{"formula": "Cu2MgGeTe4", "sg": "No. 121", "xc": "DFT (r2SCAN)", "lattice thermal conductivity along the most conductive direction at room temperature (BTE, r2SCAN) [W m-1 K-1]": 6.81}
{"formula": "TaRuSb", "sg": "No. 216", "xc": "DFT (r2SCAN)", "lattice thermal conductivity along the most conductive direction at room temperature (BTE, r2SCAN) [W m-1 K-1]": 22.42}
{"formula": "gamma-indium sesquiselenide", "xc": "r2SCAN+rVV10", "lattice thermal conductivity along the most conductive direction at room temperature (BTE, r2SCAN) [W m-1 K-1]": 1.28}
{"formula": "BeAl2SiN4", "sg": "No. 7", "case": "temperature: 300", "xc": "r2SCAN+rVV10", "lattice thermal conductivity along the most conductive direction at room temperature (BTE, r2SCAN) [W m-1 K-1]": 128.71, "isotope-pure κph at room temperature, averaged over directions (BTE, r2SCAN) [W m-1 K-1]": 121.06, "fractional four-phonon contribution to the inverse lifetime of heat-carrying phonons at room temperature from Boltzmann transport theory at the r2SCAN level [%]": 1.5, "phonon mean-free-path at a normalised accumulated thermal conductivity of 0.5 at room temperature (Peierls–Boltzmann equation, r²SCAN) [nm]": 248.6, "r2SCAN-BTE κl ∥ a at room temperature [W m-1 K-1]": 128.45, "component of the lattice thermal conductivity tensor along b at room temperature (DFT-r2SCAN, BTE) [W m-1 K-1]": 105.95}
{"formula": "Ag2MgGeSe4", "sg": "I-4", "xc": "DFT (r2SCAN)", "lattice thermal conductivity along the most conductive direction at room temperature (BTE, r2SCAN) [W m-1 K-1]": 0.53}
{"formula": "Sr2Cu2ZrS5", "sg": "No. 12", "xc": "DFT (r2SCAN)", "lattice thermal conductivity along the most conductive direction at room temperature (BTE, r2SCAN) [W m-1 K-1]": 3.04}
{"formula": "Ca3Te2S", "sg": "No. 15", "xc": "r2SCAN+rVV10", "lattice thermal conductivity along the most conductive direction at room temperature (BTE, r2SCAN) [W m-1 K-1]": 2.48}
{"formula": "AgCd2AlSe4", "sg": "No. 121", "xc": "DFT (r2SCAN)", "lattice thermal conductivity along the most conductive direction at room temperature (BTE, r2SCAN) [W m-1 K-1]": 1.95}
{"formula": "calcite-type gallium orthoborate", "sg": "No. 167", "xc": "DFT (r2SCAN)", "lattice thermal conductivity along the most conductive direction at room temperature (BTE, r2SCAN) [W m-1 K-1]": 17.53}
{"formula": "ZnInAsTe", "sg": "R3m", "xc": "DFT (r2SCAN)", "lattice thermal conductivity along the most conductive direction at room temperature (BTE, r2SCAN) [W m-1 K-1]": 12.63, "increase in κL from natural abundance to isotopically pure at room temperature in r2SCAN [%]": 1.59}
{"formula": "AgCd2AlTe4", "sg": "No. 121", "xc": "r2SCAN+rVV10", "lattice thermal conductivity along the most conductive direction at room temperature (BTE, r2SCAN) [W m-1 K-1]": 2.11}
{"formula": "silicon monoselenide", "sg": "No. 14", "case": "temperature: 300", "xc": "r2SCAN+rVV10", "lattice thermal conductivity along the most conductive direction at room temperature (BTE, r2SCAN) [W m-1 K-1]": 14.87, "isotope-pure κph at room temperature, averaged over directions (BTE, r2SCAN) [W m-1 K-1]": 8.98, "fractional four-phonon contribution to the inverse lifetime of heat-carrying phonons at room temperature from Boltzmann transport theory at the r2SCAN level [%]": 17.9, "phonon mean-free-path at a normalised accumulated thermal conductivity of 0.5 at room temperature (Peierls–Boltzmann equation, r²SCAN) [nm]": 18.8, "r2SCAN-BTE κl ∥ a at room temperature [W m-1 K-1]": 1.57, "component of the lattice thermal conductivity tensor along b at room temperature (DFT-r2SCAN, BTE) [W m-1 K-1]": 14.87}